| formula | case | method | remark | ¹⁷O quadrupole coupling constant (C_Q) [MHz] | asymmetry ηQ of the quadrupole coupling tensor |
|---|---|---|---|---|---|
| low-density non-crystalline InGaZnO₄ (mass density 5.53 g/cm³) | O atom (neighbours Ga at 1.81 Å (which has 4 O), Ga at 1.83 Å (4 O); 2.63 Å from the defect) at an O vacancy holding one H (charge +1; as H on metal; the missing O was bonded to 1 In, 2 Ga and 1 Zn; nearest metals Ga at 1.7 Å, In at 2.5 Å, Ga at 2.6 Å, Zn at 2.7 Å and Ga at 3.4 Å) | r2SCAN | such values missed their lab check; a learned potential made the glass; the sign means little, as η is near 1 | 5.11 | 0.98 |